## SiO2-covered Si(001) (model #2), O atom (bonded to 2 Si at 1.62 to 1.64 Å with an angle of 145°; 3.4 Å from the defect's centre; 1.4 Å into the amorphous SiO2 from the interface) at a Si dangling bond (backed by three Si, a model of the Pb1 centre) (charge 0; spin moment 1 μB; 1.1 Å into the Si from the interface) in a stack
HSE06 ΔSCF results
remark: atoms' shifts narrowly missed their lab check; one small model of the interface; the mean of any spin-split line
core-level O 1s binding-energy shift (relative to the same atom without the defect): -0.04 eV